Computed values

## amorphous In-Ga oxide (In:Ga = 3:1), O atom (bonded to 3 In at 2.02 to 2.07 Å), defect-free, quenched sample 4
r2SCAN with semicore states results
remark: such values missed their lab check; a learned potential made the glass
electric quadrupole coupling constant C_Q of the O-17 nucleus: 5.90 MHz

## (Zn, Ta) co-doped TiO2 in the α-PbO2 structure (2 Zn and 4 Ta on Ti sites per 12 f.u.), lowest-energy configuration found, zero stress
HSE06 on r2SCAN+rVV10 geometries results
remark: the same calculation in r2SCAN+rVV10 missed its lab check; these methods wrongly put other TiO2 phases below rutile; the α-PbO2-type cell's phonons weren't tested
total energy with respect to the rutile phase: -9.7 meV per formula unit

## cubic BAs [F-43m, No. 216], H in an interstitial position, charge state q = 0, spin S = 1/2, defect density 1×10²⁰ cm⁻³, relaxation time approximation at 300 K
r2SCAN + T-matrix and Boltzmann transport results
remark: this method missed its lab check; leaves out scattering by the defect's spin or reorientation; rough, as an atom is too loosely held to be harmonic
50% accumulation frequency of the lattice thermal conductivity: 4.4 THz
phonon mean free path at 50% cumulative thermal conductivity: 220 nm

## the reaction CH3Br* → CH3* + Br* on N/Ti-terminated TiN(100)
RPBE//rev-vdW-DF2 results
remark: not checked against measurements
reaction energy with each species adsorbed separately: -1.54 eV

## Gd-doped wurtzite GaN with Gd on 33.3% of cation sites, single-domain (0001) epitaxial film, +3% biaxial strain, alloy modeled by one Ga32Gd16N48 SQS
r2SCAN results
remark: not checked against measurements
stiffness matrix element C11: 200 GPa
stiffness matrix element C12: 98 GPa
stiffness matrix element C13: 98 GPa
stiffness matrix element C33: 203 GPa
stiffness matrix element C44: 70 GPa

## Sb replacing one Sn atom in isolated 1L puckered SnS
rev-vdW-DF2 results
remark: one charge is never the lowest in HSE06 (negative U); such values missed their lab check
E(+/0) - E_VBM: 1.16 eV
E_CBM - E(+/0): 0.34 eV
charge-state transition energy E(+1/0) on the absolute vacuum scale: -3.63 eV
E(0/-) - E_VBM: 1.18 eV
E_CBM - E(0/-): 0.33 eV
charge-state transition energy E(0/-1) on the absolute vacuum scale: -3.61 eV

## the gas-phase ion-pair formation e⁻ + Al(NCO) → Al⁺ + NCO⁻ + e⁻
PBE0-D3(BJ)//ωB97X-D3(BJ) results
remark: not checked against measurements
thermodynamic threshold (T = 0 K): 7.86 eV

## gas-phase EI fragmentation BeCl2 + e⁻ → [BeCl]⁺ + Cl + 2e⁻
r2SCAN-D4//ωB97X-D3(BJ) results
remark: not checked against measurements
thermodynamic threshold (T = 0 K): 14.21 eV

## adsorbate-free CoSi2(111) cut to expose an intact Si-Co-Si sandwich layer, surface Si atom (bonded to 3 Co and 3 Si, and to Cl of the adsorbate; 0.1 Å below the adsorbate-free surface's top heavy atom) beside reacted Cl2 (split into 2 × Cl (on Co and Si)), adsorbed at an areal density of 0.91/nm²
r2SCAN+rVV10 results
remark: other products may be lower
minimum Si–Co bond length: 2.20 Å
largest bonded Si–Co distance: 2.29 Å
shortest Si–Si bond length: 2.53 Å
length of the longest silicon–silicon bond: 2.57 Å
silicon–chlorine bond distance to the adsorbate: 2.15 Å

## NiAl [Pm-3m], W on Ni's site at the antiphase boundary on (110), with a shift of 1/2[1-11], after sliding sideways from the ideal structure
r2SCAN results
Bader charge on W at the site closest to the fault plane: -2.61 e
distance between tungsten and its closest atom, for W on the site nearest the fault plane: 2.544 Å
Bader charge on W in the bulk-like region far from the fault: -3.33 e
nearest-neighbor distance of W far from the fault: 2.55 Å
defect relaxation volume away from the fault, in the bulk-like region: 8.8 Å³

## aqueous cleavage of the Si-N bond of Si(NH2)2F-NHSiH3 (a cluster model of silicon nitride) by NH2OH (by its O), 1 M etchant, 3 more waters treated explicitly, associative channel
r2SCAN-D4/SMD//B3LYP-D4 results
remark: this method missed its lab check; in ωB97M-V/SMD it lies below a neighboring minimum, so is no barrier from that side
ΔG(separated reactants → H-transfer TS3) at 25 °C: 13.0 kJ mol⁻¹
G(TS4) − G(separated reactants) for H transfer at 25 °C: -13.8 kJ mol⁻¹
Gibbs energy of the sixth transition state relative to the separated reactants (H transfer, 25 °C): -3.5 kJ/mol
Gibbs energy of the seventh transition state relative to the separated reactants (H transfer, 25 °C): -2.6 kJ/mol

## gaseous SiHBr3
PBE0-D3(BJ) results
R(Si-Br): 2.20 Å
R(Si-H): 1.47 Å

## a-InGaZnO4 at a low density of 5.24 g/cm³, O atom (bonded to 2 In and 1 Ga; 2.99 Å from the defect) at an O vacancy (charge 0; the missing O was bonded to 2 In and 2 Zn; nearest metals In at 1.5 Å, Zn at 2.3 Å, In at 2.3 Å, Zn at 3.3 Å and Ga at 3.4 Å)
r2SCAN results
remark: not checked against measurements; a learned potential made the glass; with the core hole its sign may differ
initial-state O 1s binding energy relative to the average for oxygen in the defect-free film: 0.12 eV
ΔEB(O 1s, initial state) with respect to the same site in the defect-free cell: 0.09 eV

## Al substituting for Ru at the asymmetric 35.4° grain boundary (1 -4 1)/(-11 -4 5) (Σ27) in CsCl-type RuAl, lowest arrangement found, 3.53 antisite atoms per nm²
RPBE results
remark: not checked against measurements
mean segregation energy E_seg per antisite atom referenced to a substitutional site in bulk RuAl (negative = favorable): -0.96 eV

## the aqueous conversion of [TaO(C6H4NO2)(OH)2(H2O)] (distorted octahedral, singlet, ligand bound by 1 carboxyl O and 1 ring N) to [Ta(C6H4NO2)(OH)4] (octahedral, singlet, ligand bound by 1 carboxyl O and 1 ring N), balanced by liquid water; ligand, in any protonation state: picolinate
ωB97M-V/SMD//B3LYP-D4 with no outer waters results
remark: not checked against measurements
ΔG⦵ at 25 °C: -8.6 kJ mol⁻¹

## the aqueous cleavage of the In-O bond of In(OH)2(H2O)-OSn(OH)3 (a cluster model of an oxide of In, Ga, Zn or Sn, such as IGZO or ITO) by HF with H3O⁺, 3 further explicit waters, etchant at 1 mol/L, its parts already together, a path on which the metal first binds the new group
ωB97M-V/SMD//B3LYP-D4 results
remark: this method missed its lab check; the metal has fewer neighbors than in many solids, so may react far more easily than its film; the metal may hold too few waters; ωB97M-V's barriers on metals are below measured ones; forms with a further bridge, which can be much lower, were left out
free energy of activation ΔG_act (25 °C, max. rise from reactants or any prior minimum): 57.0 kJ mol⁻¹
decadic logarithm of the Eyring–Polanyi rate per bond in s⁻¹ at 25 °C with the pre-formed etchant complex at 1 mol dm⁻³: 2.8